Simulation summary

## Heusler MnCo2Si, Ta-on-Co substitution (Ta_{Co}), on 1 of 16 sublattice sites
r²SCAN results
density of electronic states g(E) within roughly 0.4 eV on either side of the Fermi level: 0.406 states/eV per atom
total spin moment per cell: 37.24 Bohr magnetons
maximum local spin moment: 3.196 Bohr magnetons

## RhZn2Al6 [P-62m], (10-10) surface, 12.3 Å film
r²SCAN results
calculated band gap: 0.00 eV